DFT results

| Crystal | Symmetry | System | Method | Remark | ω_max(Γ) [cm⁻¹] |
|---|---|---|---|---|---|
| Ni8Ga | I4/mmm | - | PET-OMat-S (machine-learned potential) | without LO-TO splitting | 265 |
| Ba3Au2Hg2As4 | P-3m1 | - | HSE06 hybrid DFT | without LO-TO splitting | 150 |
| A15 niobium stannide | - | +1% strain applied along the [111] axis | DFT (PBEsol) | without LO-TO splitting | 209 |
| alpha-boron | - | +2.25% strain along the [11-20] axis, no transverse cell relaxation | DFT (PBEsol) | without LO-TO splitting | 1163 |
| GaP₃Sb₂ | R3 | - | DFT (PBEsol) | without LO-TO splitting | 293 |
| Au₂InPd | P4/mmm | - | DFT (PBEsol) | without LO-TO splitting | 163 |
| BaO₃Pd | R-3 | - | DFT (PBEsol) | without LO-TO splitting | 624 |
| Br₆K₂LaRb | R3 | - | MACE-MPA-0 (machine-learned potential) | without LO-TO splitting | 148 |
| AuPdZn | Cm | - | DFT (PBEsol) | without LO-TO splitting | 199 |
| BCo₂LaSn₂ | P4/mmm | - | PET-OMat-S (machine-learned potential) | without LO-TO splitting | 390 |
| HgPbSSe | P3m1 | - | DFT (PBEsol) | without LO-TO splitting | 282 |
| CGaMo₂ MAX phase | - | - | MACE-MPA-0 (machine-learned potential) | without LO-TO splitting | 406 |